Computed values

Q: What does RPBE give for In on the Al site (In_{Al}) (site 1 of 3) in Al5B2P7 in No. 8 (site fraction 1/10)?
A: The calculated widest gap near the Fermi level is 0.872 eV and the calculated gap between filled and empty levels is 0.872 eV.